Calculated properties

Calculations on Ni migration by the interstitial mechanism in Hf in P63/mmc with RPBE on r2SCAN geometries (remark: the same calculation in r2SCAN missed its lab check; a lower path may be missing) yield a height of the highest saddle point above the substitutional configuration of the diffusing atom of 1.08 eV.
Calculations on Si on Hf's site next to Si on Hf's site in HfZrO4 in Pc (polar orthorhombic phase, Hf and Zr in alternate (001) planes, charge -1, spin 1/2, about C1 symmetry, nucleus: O with 2 Zr at 2.09 to 2.31 Å and 2 Hf at 2.18 to 2.27 Å, 3.91 Å from the atom with the most spin) with HSE06 (remark: this charge is never the stable one) yield an integrated p spin density inside the atomic PAW sphere of 0.005 electrons.
With r2SCAN+rVV10//rev-vdW-DF2, we obtain for N2O* → NO* + N* on Mo(110) already carrying 2.9 × 10¹⁴ (CH3)3CN/cm² (A = 1.75 nm²) (remark: not checked against measurements; an adsorbed state may be short-lived; it may split as it lands) a ΔEr (each adsorbed species calculated separately) of -2.82 eV.
Calculations on the Cd_Ga–P_N complex in gallium nitride (GaN) (charge 0, spin 1/2, about Cs symmetry, nucleus: Ga with 3 N at 1.92 to 1.93 Å and 1 P at 2.23 Å, 2.23 Å from the atom with the most spin) with DD-PBE0 on HSE06 geometries (remark: the isotropic part lacks core polarization) yield an isotropic hyperfine parameter a(⁶⁹Ga) of -47.3 MHz and an axial hyperfine coupling constant b of ⁶⁹Ga (with A∥ = a + 2b) of 1.86 MHz.
With a mean-field microkinetic model on r2SCAN+rVV10//rev-vdW-DF2 (worse than guessing on published processes), we obtain for a Rh(211) substrate under thermal ALD cycles of Rh(MeCp)(chd) followed by NH3 (doses: 10 Pa for 2 s then 100 Pa for 10 s, with 5 s purges, chd: 1,3-cyclohexadiene) (remark: this model missed its lab check; every site acts as a step edge in the model; the precursor already loosens a ligand as it lands; the model has no sink for the precursor's carbon, so any that stays limits growth; no sign that the precursor is stable; the slab's lower magnetic state isn't used) an upper temperature limit of the ALD window (scanned from 50 to 400 °C) of 400 °C.
With RPBE//r2SCAN+rVV10, we obtain for the reaction O-GaMe2* + glycol → O-GaMe(OCH2CH2OH)* + CH4 (co-reactant's ligand exchange; following O-H* + GaMe3 → O-GaMe2* + CH4; the grafted Ga is bonded to one O and one OH of the surface) on α-cristobalite SiO2(101) with 4.9 single silanols per nm² (1.63 nm² cell) (remark: not checked against measurements) a net energy change from isolated reactants to isolated products of -0.72 eV, an energy of reaction ΔEr at the most favourable site studied (reactants and products both separated) of -1.07 eV, a pre-desorption reaction energy E_rxn (vs. separated reactants) of -0.54 eV and a desorption energy E_des of the gaseous product of -0.18 eV.
With LAK on r2SCAN geometries, we obtain for an O atom (bonded to 1 In and 2 Ga; 3.39 Å from the defect) at an O vacancy holding two H (charge 0; as two H on metals; the missing O was bonded to 1 In and 2 Ga; nearest metals Ga at 2.0 Å, Ga at 2.2 Å, In at 2.3 Å, Ga at 2.8 Å and Ga at 3.5 Å) in amorphous In-Ga-O with In:Ga = 1:2 (remark: such values missed their lab check; a learned potential made the glass) a ¹⁷O quadrupolar coupling constant C_Q of 4.43 MHz.
Calculations on a surface Hf atom (bonded to 6 O, and to N of the adsorbate; 3.0 Å below the adsorbate-free surface's top heavy atom) beside intact adsorbed Al(NMe2)3 on a-HfO2 with OH coverage of 6.7 nm⁻² (adsorption density 0.84 nm⁻²) with HSE06 ΔSCF on r2SCAN+rVV10 geometries (remark: its lab check passed, but had no case like this; one small patch, and a learned potential made the glass; its calibration, in a metal, may not carry over; at best metastable, as a reacted form is lower; less sure for a transition metal in a compound) yield a Hf 4f7/2 binding energy (referenced to the vacuum level of the adsorbate-free surface, calibrated to one measured line) of 20.90 eV.
Calculations on gaseous B(NH3) (name: ammineboron) with B2GP-PLYP-D3(BJ)//ωB97X-D3(BJ) (remark: not checked against measurements; the neutral has a lower form; this method's vertical and adiabatic electronic energies are in an impossible order, so at least one is poor) yield an adiabatic electron affinity (optimised anion fragmented but still loosely held together) of 3.70 eV.
Calculations on the Hf_Al–Y_Al complex in sapphire (Al2O3) (lowest-energy configuration for each charge state) with DD-r2SCAN (remark: not checked against measurements) yield an algebraically smallest eigenvalue of Pij, the elastic dipole tensor, in the -1 charge state with EF at the valence-band edge (positive if the crystal expands) of 38.4 eV, a second-largest principal value of the elastic dipole tensor Pij at q = -1 with the Fermi level at the valence band edge (positive sign for expansion) of 49.0 eV and a largest elastic dipole eigenvalue at charge -1, Fermi energy at the valence-band maximum (positive if the lattice expands) of 60.7 eV.
With r2SCAN, we obtain for an O atom (bonded to 2 In and 2 Zn; 2.75 Å from the defect) at an O vacancy (charge +2; the missing O was bonded to 1 In, 1 Ga and 1 Zn; nearest metals In at 2.3 Å, Zn at 2.7 Å, Zn at 2.7 Å, Ga at 3.2 Å and Ga at 3.4 Å) in amorphous oxide with a metal composition of In:Ga:Zn = 4:2:3 (remark: not checked against measurements; a learned potential made the glass; includes a lasting rearrangement of the glass; without the cell's charged background, about 0.2 eV higher per unit of positive charge; with the core hole its sign may differ) an O 1s binding energy shift in the initial-state approximation, relative to the O mean in the pristine film of 0.35 eV and a change in the atom's initial-state O 1s binding energy on introducing the defect of 0.20 eV.
With r2SCAN+rVV10, we obtain for the reaction S(g) → S(surface) on S/Ru(10-10) with 13.1 S atoms nm⁻² adsorbed on the originally clean surface (cell area 0.92 nm²) (remark: this method missed its lab check; a rebuilt layer, which a real surface needn't reach; r2SCAN+rVV10's magnetism here may be an artefact) an integral reaction energy at this coverage, averaged from zero coverage of -4.91 eV.